At the DFT (r2SCAN) level, AlBiTeO6 in P-31c shows a static permittivity of 22.6.

At the r²SCAN+U and HSE06 level, MnGdGe2O7 in Cmme shows a static permittivity of 12.0.

According to r²SCAN and r²SCAN+rVV10, P-AuBr has a static permittivity of 6.8.

At the r²SCAN+U and HSE06 level, MoSmBa2O6 in P-1 shows a static permittivity of 37.1.